Cd-doped GaN; VASP (PBE+U); radiative electron capture coefficient 0.541 10⁻¹³ cm³/s
C in Al13Ga23N36; HSE06 momentum matrix elements and transition energies; radiative electron capture coefficient 0.527 10⁻¹³ cm³/s
C-doped Al27Ga3In6N36; HSE06 momentum matrix elements and transition energies; radiative electron capture coefficient 0.373 10⁻¹³ cm³/s